Simulation summary

ωB97M-V//r2SCAN+rVV10 run on a-SiO2 slab with 4.1 surface OH per nm², reaction O-H* + Hf(MeCp)2Me(OMe) → O-Hf(MeCp)2(OMe)* + CH4 (Hf(MeCp)2Me(OMe) = methoxo(methyl)bis(methylcyclopentadienyl)hafnium) at a full inhibitor layer of trimethoxy(propyl)silane (bound by Si(nPr)(OMe)3 + H* → SiC5H13O2* + CH4O; 2.8 per nm²), simulation cell cross-section 1.45 nm² (remark: not checked against measurements; a structure isn't fully relaxed; from a constrained structure, not a true saddle; one patch of a glass that a learned potential made; the slab has a lower form) finished: ΔE‡ relative to the separated reactants = 3.10 eV, barrier height measured from the adsorbed state = 3.92 eV, ΔETS, inhibited minus uninhibited surface, each at its best site = 3.71 eV
r2SCAN+rVV10 run on pristine Ru(0001), reaction HfCl4 → HfCl3* + Cl* at a full inhibitor layer of methanesulfonic acid (bound by MeSO3H → CH3SO3* + ½ H2; 5.7 per nm²), less one molecule per cell,, simulation cell cross-section 1.57 nm² (remark: not checked against measurements; a lower path may exist; from a constrained structure, not a true saddle; includes a rearrangement of the surface; the inhibitors move aside, over an unknown barrier; the top may be a constrained point on the way into the layer) finished: ΔE‡ relative to the separated reactants = -0.26 eV, ΔETS, inhibited minus uninhibited surface, each at its best site = 2.55 eV
r2SCAN+rVV10 run on pristine Cu(111), reaction Ru(EtCp)2 → C14H17Ru* + H* (by C-H scission; Ru(EtCp)2 = bis(ethylcyclopentadienyl)ruthenium) at a full inhibitor layer of CF3COOH (bound by CF3COOH → C2O2F3* + ½ H2; 6.1 per nm²), less one molecule per cell,, simulation cell cross-section 1.48 nm² (remark: not checked against measurements) finished: ΔE‡ relative to the separated reactants = 0.48 eV, ΔETS, inhibited minus uninhibited surface, each at its best site = 0.53 eV, reaction energy to the adsorbed products, relative to the separated reactants = 0.33 eV
optB88-vdW//r2SCAN+rVV10 run on NH2/NH-terminated amorphous Si3N4 (4.3 NH2/nm², 4.3 NH/nm²), reaction C11H19O2* + H2 → Hthd + H* at a full inhibitor layer of 2,2,6,6-tetramethyl-3,5-heptanedione (enol) (bound by Hthd + NH2* → C11H19O2* + NH3; 1.7 per nm²), simulation cell cross-section 1.16 nm² (remark: r2SCAN+rVV10 missed its lab check on layers' densities and losses; crowded by its periodic images; its edge-sharing tetrahedra may be unusually reactive; one patch of a glass that a learned potential made; the slab has a lower form) finished: ΔE‡ relative to the separated reactants = 1.86 eV, highest energy barrier from a minimum lying on the path itself = 1.75 eV
rev-vdW-DF2 on r2SCAN+rVV10 geometries run on non-crystalline Al2SiO5, reaction Al-O + H2O → Al-OH + H-O of one molecule with one Al-O bond, breaking one 1.7 Å bond picked so that both TS and product lie low in energy, where the target Al has 4 bonds to O and the outgoing O has 2 to Al meeting at 126° (remark: barely checked against measurements; a learned potential made the glass; other bonds change too; probably about 0.2 eV too low, to judge by coupled cluster on molecules; the search is unsure in glasses with a metal; the attacked bond doesn't fully break) finished: transition state energy ETS (referenced to the free gas and pristine glass) = -1.02 eV
HSE06-D3(BJ)//r2SCAN+rVV10 run on a-Al2O3 slab with 7.2 surface OH per nm², reaction O-H* + Mo(MeCp)(CO)2(NO) → O-Mo(CO)2(NO)* + MeCpH (Mo(MeCp)(CO)2(NO) = dicarbonyl(methylcyclopentadienyl)(nitrosyl)molybdenum) at a full inhibitor layer of (dimethylamino)trimethylsilane (bound by SiMe3(NMe2) + H* → SiC3H9* + C2H7N; 2.7 per nm²), simulation cell cross-section 1.11 nm² (remark: not checked against measurements; from a constrained structure, not a true saddle; one patch of a glass that a learned potential made; the slab has a lower form) finished: ΔE‡ relative to the separated reactants = 1.96 eV, barrier height measured from the adsorbed state = 2.77 eV, ΔETS, inhibited minus uninhibited surface, each at its best site = 1.76 eV
optB88-vdW//r2SCAN+rVV10 run on pristine Mo(110), reaction [O]* + MoO2Cl2 → Cl* + [O]MoO2Cl* at a full inhibitor layer of acetic acid (bound by AcOH → C2H3O* + O* + ½ H2; 3.9 per nm²), simulation cell cross-section 1.54 nm² (remark: not checked against measurements; an unconfirmed saddle) finished: ΔE‡ relative to the separated reactants = -0.61 eV, barrier height measured from the adsorbed state = 1.28 eV
HSE06-D3(BJ)//r2SCAN+rVV10 run on a-HfO2 slab with 6.7 surface OH per nm², reaction [C6H5N]H* + HfCp2Me2 → [C6H5N]Hf(C5H5)2Me* + CH4 (HfCp2Me2 = bis(cyclopentadienyl)dimethylhafnium) at a full inhibitor layer of aniline (bound by aniline + OH* → C6H6N* + H2O; 4.2 per nm²), less one molecule per cell,, simulation cell cross-section 1.19 nm² (remark: not checked against measurements; one patch of a glass that a learned potential made) finished: ΔE‡ relative to the separated reactants = 1.00 eV, barrier height measured from the adsorbed state = 1.85 eV, reaction energy to the adsorbed products, relative to the separated reactants = 0.06 eV, reaction energy to the fully separated products, referenced to the separated reactants = -0.71 eV
rev-vdW-DF2 on r2SCAN+rVV10 geometries run on a-Si:H with 10 at.% H (H12Si108 model), reaction Si-Si + HF → Si-F + H-Si of one molecule with one Si-Si bond, lowest obtained in a survey of bonds of the same type (remark: barely checked against measurements; a learned potential made the glass; some cells of the glass have a lower form; probably about 0.2 eV too low, to judge by coupled cluster on molecules) finished: transition state energy ETS (referenced to the free gas and pristine glass) = 0.19 eV
HSE06-D3(BJ)//r2SCAN+rVV10 run on Cu2O(100) with 5.6 bridging OH per nm² (a model of copper's native oxide), reaction O-H* + Mo(C6H6)2 → O-Mo(C6H6)(C6H6·H)*, 1.43 nm² cell (remark: r2SCAN+rVV10 missed its lab check on barriers; a lower path may exist; a structure isn't fully relaxed) finished: ΔE‡ relative to the separated reactants = 0.76 eV
rev-vdW-DF2 on r2SCAN+rVV10 geometries run on non-crystalline HfSiO4, reaction Hf-O + NH3 → Hf-NH2 + H-O of one molecule with one Hf-O bond, for one 2.07 Å bond chosen as representative, with 6 O around the Hf under attack and 1 Si plus 2 Hf around the leaving O, at 100° and 141° to the bond (remark: barely checked against measurements; a learned potential made the glass; probably about 0.2 eV too low, to judge by coupled cluster on molecules; the search is unsure in glasses with a metal; the attacked bond doesn't fully break) finished: transition state energy ETS (referenced to the free gas and pristine glass) = 1.48 eV, ΔE‡ relative to the molecule's lowest minimum beside the bond = 1.72 eV
r2SCAN+rVV10 run on a-InGaZnO4 slab with 6.9 surface OH per nm², reaction [C4H9S]* + MoO2Cl2 → Cl* + [C4H9S]MoO2Cl at a full inhibitor layer of butanethiol (bound by BuSH + OH* → C4H9S* + H2O; 5.2 per nm²), less one molecule per cell,, simulation cell cross-section 1.16 nm² (remark: not checked against measurements; an unconfirmed saddle; one patch of a glass that a learned potential made; the slab has a lower form) finished: ΔE‡ relative to the separated reactants = -0.51 eV, barrier height measured from the adsorbed state = 0.20 eV
HSE06-D3(BJ)//r2SCAN+rVV10 run on fluorinated bixbyite In2O3(111), with 10.1 F per nm², etch step *InF4 + *O + HF(g) + HF(g) → *InF4-F + *O-H + HF(g) (HF splitting its H-F bond over InF4 and O, with a second HF as the proton's relay), 1.78 nm² cell (remark: not checked against measurements; a barrierless path may exist; a higher saddle may lie on the way; the saddle covers only a later part of the step; the saddle may be that of another motion; the surface has many forms, and lower ones may exist) finished: saddle-point energy relative to the separated reactants = -1.25 eV
rev-vdW-DF2 on r2SCAN+rVV10 geometries run on hydrogenated amorphous silicon carbide (SiC:H) with 42% H (modelled as Si40C44H60), reaction Si-Si + HCl → Si-Cl + H-Si of one molecule with one Si-Si bond, at one 2.4 Å bond picked as typical, with the attacked Si bonded to 1 H, 1 C and 2 Si, and the leaving Si to 3 C and 1 Si at angles of 89°, 111° and 119° to the bond (remark: barely checked against measurements; the glass is a bond-switching model; other bonds change too; probably about 0.2 eV too low, to judge by coupled cluster on molecules; the highest of 2 saddles) finished: transition state energy ETS (referenced to the free gas and pristine glass) = 1.34 eV, ΔE‡ relative to the molecule's lowest minimum beside the bond = 1.52 eV
r2SCAN+rVV10 run on non-crystalline TiO2, reaction Ti-O + HF → Ti-F + H-O of one molecule with one Ti-O bond, one scissile bond of 1.88 Å selected for a low-lying transition state, with 6 O around the target Ti and 3 Ti around the leaving O, whose other bonds are at 94° and 131° to it (remark: barely checked against measurements; a learned potential made the glass; probably about 0.2 eV too low, to judge by coupled cluster on molecules; the search is unsure in glasses with a metal; the attacked bond doesn't fully break; a higher saddle may lie on the way) finished: transition state energy ETS (referenced to the free gas and pristine glass) = -0.13 eV, ΔE‡ relative to the molecule's lowest minimum beside the bond = 0.27 eV
r2SCAN on r2SCAN+rVV10 geometries run on P-doped silica glass (PSG, atomic P/Si = 1/8, Si32P4O74 supercell), reaction Si-O + H2 → Si-H + H-O of one molecule with one Si-O bond, at a typical Si–O–Si linkage of 148°, breaking bond 1.62 Å, target Si bonded to 4 O, leaving O to 2 Si (remark: barely checked against measurements; the glass is a bond-switching model; probably about 0.2 eV too low, to judge by coupled cluster on molecules) finished: transition state energy ETS (referenced to the free gas and pristine glass) = 2.84 eV, ΔE‡ relative to the molecule's lowest minimum beside the bond = 2.68 eV
r2SCAN+rVV10 run on non-crystalline Si4O5N2, reaction Si-O + HF → Si-F + H-O of one molecule with one Si-O bond, lowest obtained in a survey of bonds of the same type (remark: barely checked against measurements; a learned potential made the glass; probably about 0.2 eV too low, to judge by coupled cluster on molecules) finished: transition state energy ETS (referenced to the free gas and pristine glass) = 0.10 eV
r2SCAN+rVV10 run on bare TiSi2 (C54) (001), reaction SiMe3(NMe2) → C5H14NSi* + H* (by C-H scission; SiMe3(NMe2) = (dimethylamino)trimethylsilane), simulation cell cross-section 1.57 nm² (remark: this method missed its lab check on barriers; the slab has a lower form) finished: ΔE‡ relative to the separated reactants = -0.24 eV
PBE0-D3(BJ) on r2SCAN+rVV10 geometries run on porous organosilicate glass (SiCOH) with a CH3:Si ratio of 2:3 (Si27C18O45H54 model), reaction Si-CH3 + HCl → Si-Cl + CH4 of one molecule with one Si-CH3 bond, at one 1.84 Å bond picked for a low transition state, with the attacked Si bonded to O at 1.62, O at 1.62, O at 1.63 and C at 1.84 Å, and the leaving C to 3 H and 1 Si at angles of 111°, 111° and 112° to the bond (remark: barely checked against measurements; the glass is a bond-switching model; probably about 0.2 eV too low, to judge by coupled cluster on molecules) finished: transition state energy ETS (referenced to the free gas and pristine glass) = 1.53 eV, ΔE‡ relative to the molecule's lowest minimum beside the bond = 1.93 eV
rev-vdW-DF2//r2SCAN+rVV10 run on pristine W(110), reaction [CH2O]* + HfI4 → I* + [CH2O]HfI3* at a full inhibitor layer of trimethoxy(propyl)silane (bound by Si(nPr)(OMe)3 → SiC5H13O2* + CH2O* + ½ H2; 2.0 per nm²), simulation cell cross-section 1.48 nm² (remark: not checked against measurements; from a constrained structure, not a true saddle; the true top may be higher) finished: ΔE‡ relative to the separated reactants = 0.27 eV, barrier height measured from the adsorbed state = 0.93 eV
r2SCAN+rVV10 run on non-crystalline Hf2Si2O5N2, reaction Si-N + H2O → Si-OH + H-N of one molecule with one Si-N bond, lowest obtained in a survey of bonds of the same type (remark: barely checked against measurements; a learned potential made the glass; probably about 0.2 eV too low, to judge by coupled cluster on molecules; the search is unsure in glasses with a metal) finished: transition state energy ETS (referenced to the free gas and pristine glass) = -0.28 eV
r2SCAN+rVV10 run on Si(100)-(2×1), with one H on each dimer atom, etch step (*Si)SiCl3 + Cl(g) → *Si• + SiCl4(g) (Cl• breaking the last Si-Si back bond; once the site has reacted with 2 HCl), 1.18 nm² cell (remark: this method missed its lab check on barriers; a barrierless path may exist; its electronic state is in doubt; semilocal DFT tends to lower or remove radicals' barriers; the saddle covers only a later part of the step; without the halogen atom's spin-orbit coupling) finished: saddle-point energy relative to the separated reactants = -1.02 eV
r2SCAN+rVV10 run on bare TiN(100) slab, reaction ethanedithiol → C2H5S2* + H* (by S-H scission, with the H going to the surface's N; ethanedithiol = 1,2-ethanedithiol), simulation cell cross-section 1.16 nm² (remark: this method missed its lab check on barriers) finished: ΔE‡ relative to the separated reactants = -1.06 eV
rev-vdW-DF2//r2SCAN+rVV10 run on amorphous MoO3 with 4.1 OH per nm² (a model of molybdenum's native oxide), reaction MoCl5 → MoCl4* + Cl* at a full inhibitor layer of butanethiol (bound by BuSH + OH* → C4H9S* + H2O; 4.1 per nm²), less one molecule per cell,, 1.46 nm² cell (remark: not checked against measurements; a structure isn't fully relaxed; from a constrained structure, not a true saddle; may be too low, as electrons probably enter the slab's coarsely sampled conduction band; one patch of a glass that a learned potential made) finished: ΔE‡ relative to the separated reactants = -0.11 eV, barrier height measured from the adsorbed state = 0.68 eV, ΔETS, inhibited minus uninhibited surface, each at its best site = 0.64 eV
PBE0-D3(BJ) on r2SCAN+rVV10 geometries run on organosilicate glass (SiCOH) with CH3/Si = 1/3 (Si30C10O55H30 model), reaction Si-O + HCl → Si-Cl + H-O of one molecule with one Si-O bond, for one 1.65 Å Si–O bond selected for low transition-state energy, attacked Si coordinated by 3 O and 1 C, leaving O by 2 Si, Si–O–Si angle 122° (remark: barely checked against measurements; the glass is a bond-switching model; probably about 0.2 eV too low, to judge by coupled cluster on molecules) finished: transition state energy ETS (referenced to the free gas and pristine glass) = 0.82 eV, ΔE‡ relative to the molecule's lowest minimum beside the bond = 1.23 eV
rev-vdW-DF2//r2SCAN+rVV10 run on bare WC(0001), ending in W, reaction MoCl5 → MoCl4* + Cl* at a full inhibitor layer of aniline (bound by aniline → C6H6N* + ½ H2; 3.4 per nm²), 0.88 nm² cell (remark: not checked against measurements; from a constrained structure, not a true saddle; the top may be a constrained point on the way into the layer) finished: ΔE‡ relative to the separated reactants = -1.15 eV